Task: estimate the HSE06+SOC result for holes in monoclinic Ba$_{2}$BiSbO$_{6}$.
Answer: thermoelectric power at 300 K and a carrier density of 1e+18 cm⁻³ 578 μV K⁻¹, thermoelectric power at 300 K and a carrier density of 1e+19 cm⁻³ 382 μV K⁻¹, thermoelectric power at 300 K and a carrier density of 1e+20 cm⁻³ 199 μV K⁻¹ and thermoelectric power at 300 K and a carrier density of 1e+21 cm⁻³ 65 μV K⁻¹